With r2SCAN ΔSCF on r2SCAN+rVV10 geometries, we obtain for an O atom (in ClMoO2; bonded to Mo) of reacted MoO2Cl2 (split into ClMoO2 (on Ga and O) and Cl (on Zn)) on pristine am-InGaZnO4 surface (coverage 0.86 per nm²) (remark: not checked against measurements; one small patch, and a learned potential made the glass; other products may be lower; less sure, as electrons probably drifted into a level that the hole pulls down) a ΔEB(O 1s) relative to Mo-bonded O in MoO2Cl2 gas of -0.65 eV and an O 1s BE shift due to final-state effects, referenced to O bound to Mo in MoO2Cl2 vapor of -1.31 eV.